Simulation summary

the Co3Pt4Ni2 (100) surface (C2/m) (7.8 Å thin film) was studied in DFT-HSE06, where its net spin moment equals 1.16 μB/atom. Within vdW-DF3-opt1, the ordered In0.6Al0.4P (010) surface (Cm) (8.1 Å thin film) (remark: doubtful: it includes the strain energy of another functional's geometry) is found to have a surface formation energy of 0.87 J/m². Within PET-MAD-S 1.6 (machine-learned potential), Te-site As (next to 2 Bi, 3 K and 1 Sc) in K2ScBiTe4 (P2/m) (sublattice concentration 1/16) is found to have a substitution energy of 1.00 eV. Within optB88-vdW, a neutral O vacancy (next to 1 Pb and 1 Ti) in Ba3Ti2PbO9 (P-3m1) (30-atom supercell, referenced to the pure elements) (remark: doubtful: it includes the strain energy of another functional's geometry) is found to have a formation energy E_f of 1.99 eV.